Calculated properties

r2SCAN+rVV10 gives a surface Al atom (bonded to 9 Al, and to Si of the adsorbate; 0.2 Å above the adsorbate-free surface's top heavy atom) beside the adsorbed product of the step SiH4 → SiH3* + H* on adsorbate-free Al (111) facet (coverage 0.91 per nm²) (remark: the product may have lower forms) a minimum Al–Al bond length of 2.82 Å, a length of the longest aluminum–aluminum bond of 2.96 Å and an interatomic distance of the Al-Si bond (substrate to adsorbate) of 2.50 Å.